Computed values

compound  symmetry  theory  remark  result
Rb2Pd3S4  Fddd  DFT-r2SCAN  -  upper limit of the phonon spectrum 356 cm⁻¹; phonon band center 174 cm⁻¹; Debye temperature from the mean lattice vibrational frequency 334 K; maximum phonon gap width Δω$_{max}$ 43 cm⁻¹; zero-point energy correction 32.4 meV atom⁻¹; gravimetric heat capacity at constant volume (298 K) 0.336 J/g·K
MnGa$_{2}$TeO$_{8}$  Cmmm  r2SCAN+U  -  upper limit of the phonon spectrum 825 cm⁻¹; phonon band center 416 cm⁻¹; Debye temperature from the mean lattice vibrational frequency 798 K; maximum phonon gap width Δω$_{max}$ 0 cm⁻¹; zero-point energy correction 77.4 meV atom⁻¹; gravimetric heat capacity at constant volume (298 K) 0.472 J/g·K
Cu2CdGeTe3S  Cm  r2SCAN+rVV10  may be too low, without LO-TO splitting  upper limit of the phonon spectrum 326 cm⁻¹
TiF4  C2/c  r2SCAN+rVV10  -  upper limit of the phonon spectrum 851 cm⁻¹; highest LO phonon frequency at Γ 851 cm⁻¹; phonon band center 325 cm⁻¹; Debye temperature from the mean lattice vibrational frequency 624 K; maximum phonon gap width Δω$_{max}$ 123 cm⁻¹; zero-point energy correction 60.5 meV atom⁻¹
Gd(OH)3  P63/m  DFT-r2SCAN  -  upper limit of the phonon spectrum 3805 cm⁻¹; highest LO phonon frequency at Γ 3805 cm⁻¹; phonon band center 869 cm⁻¹; Debye temperature from the mean lattice vibrational frequency 1667 K; maximum phonon gap width Δω$_{max}$ 2974 cm⁻¹; zero-point energy correction 161.6 meV atom⁻¹
TaOBr3  C2/m  r2SCAN+rVV10  -  upper limit of the phonon spectrum 910 cm⁻¹; highest LO phonon frequency at Γ 776 cm⁻¹; phonon band center 187 cm⁻¹; Debye temperature from the mean lattice vibrational frequency 359 K; maximum phonon gap width Δω$_{max}$ 112 cm⁻¹; zero-point energy correction 34.8 meV atom⁻¹
Ca2Ge7O16  P-4b2  DFT-r2SCAN  -  upper limit of the phonon spectrum 884 cm⁻¹; highest LO phonon frequency at Γ 882 cm⁻¹; phonon band center 418 cm⁻¹; Debye temperature from the mean lattice vibrational frequency 802 K; maximum phonon gap width Δω$_{max}$ 78 cm⁻¹; zero-point energy correction 77.7 meV atom⁻¹
CdPt$_{3}$O$_{6}$  Cmmm  DFT-r2SCAN  -  upper limit of the phonon spectrum 727 cm⁻¹; highest LO phonon frequency at Γ 695 cm⁻¹; phonon band center 383 cm⁻¹; Debye temperature from the mean lattice vibrational frequency 735 K; maximum phonon gap width Δω$_{max}$ 22 cm⁻¹; zero-point energy correction 71.2 meV atom⁻¹
MnCr(PO$_{4}$)$_{2}$  P2$_{1}$/m  r2SCAN+U  -  upper limit of the phonon spectrum 1221 cm⁻¹; highest LO phonon frequency at Γ 1215 cm⁻¹; phonon band center 506 cm⁻¹; Debye temperature from the mean lattice vibrational frequency 971 K; maximum phonon gap width Δω$_{max}$ 185 cm⁻¹; zero-point energy correction 94.2 meV atom⁻¹
NiTi$_{2}$O$_{5}$  Cmcm  r2SCAN+U  -  upper limit of the phonon spectrum 874 cm⁻¹; highest LO phonon frequency at Γ 873 cm⁻¹; phonon band center 379 cm⁻¹; Debye temperature from the mean lattice vibrational frequency 727 K; maximum phonon gap width Δω$_{max}$ 0 cm⁻¹; zero-point energy correction 70.5 meV atom⁻¹
LuNbO4  P2/c  DFT-r2SCAN  -  upper limit of the phonon spectrum 854 cm⁻¹; highest LO phonon frequency at Γ 841 cm⁻¹; phonon band center 365 cm⁻¹; Debye temperature from the mean lattice vibrational frequency 700 K; maximum phonon gap width Δω$_{max}$ 0 cm⁻¹; zero-point energy correction 67.9 meV atom⁻¹
Tb$_{3}$Mn$_{2}$C$_{6}$  P6$_{3}$/m  DFT-r2SCAN  -  upper limit of the phonon spectrum 1360 cm⁻¹; phonon band center 404 cm⁻¹; Debye temperature from the mean lattice vibrational frequency 774 K; maximum phonon gap width Δω$_{max}$ 685 cm⁻¹; zero-point energy correction 75.1 meV atom⁻¹; gravimetric heat capacity at constant volume (298 K) 0.308 J/g·K